1. Au<sub>2</sub>BaSb<sub>2</sub> in No. 11: LDA (VWN) density of states N(E) averaged over approximately E<sub>F</sub> ± 0.2 eV 0.350 states/eV per atom
2. B<sub>4</sub>P<sub>2</sub>AsSb in No. 25: PET-OMAD-S (machine-learned potential) elastic Debye temperature θ<sub>D</sub> 647.6 K
3. ScMg<sub>4</sub>Sr in No. 216: r2SCAN formation energy per atom -0.01 eV/atom
4. Al<sub>2</sub>Zr<sub>3</sub>Sc in No. 115: PBEsol formation energy per atom -0.21 eV/atom
5. TiSiC2 in P63mc: r2SCAN ρ<sub>calc</sub> 3.549 g/cm³, ⟨d<sub>NN</sub>⟩ 1.916 angstrom, lattice parameter a 3.228 angstrom, unit cell dimension c 10.37 angstrom, average distance from the Ti site to its 4 nearest neighbors 2.012 angstrom
6. Ba2ReH7 in Cm, +1.6% biaxial strain in the (001) plane, other dimensions held: vdW-DF3-opt2 E<sub>strained</sub> − E<sub>unstrained</sub> 2.011 meV/atom, average in-plane stress (tensile positive) 1.478 GPa
7. BiCaAsO<sub>6</sub> in No. 149: AFQMC cohesive energy per atom 4.341 eV/atom
8. LaAsO<sub>4</sub> in No. 141: r2SCAN orientation-averaged phonon thermal conductivity at 300 K 9.305 W m-1 K-1, κ<sub>L</sub> perpendicular to c at 300 K 8.125 W m-1 K-1, κ<sub>L</sub> along the c axis at 300 K 11.66 W m-1 K-1, isotropic average of the lattice thermal conductivity tensor at 300 K in the absence of isotopic disorder 9.314 W m-1 K-1
9. Al<sub>2</sub>NaLiS<sub>4</sub> in No. 82: PBEsol wavenumber of the lowest-lying optical phonon at the Brillouin zone centre (negative if imaginary) 106.1 cm⁻¹, one-third of the trace of the high-frequency dielectric tensor 4.246, orientationally averaged refractive index in the long-wavelength limit 2.061, signed birefringence (n<sub>ε</sub> − n<sub>ω</sub>) 0.018
10. Ba<sub>2</sub>GeS<sub>2</sub>Se<sub>2</sub> in No. 11: PBEsol cell volume per atom 28.2 Å^3/atom
11. AlAsO<sub>4</sub> in No. 216: OFR2 (remark: doubtful) hole conductivity effective mass (directional harmonic mean) 1.802 m_e
12. PbHgAg<sub>2</sub>S<sub>2</sub>Se<sub>2</sub> in No. 42: r2SCAN+rVV10 formation energy per atom -0.19 eV/atom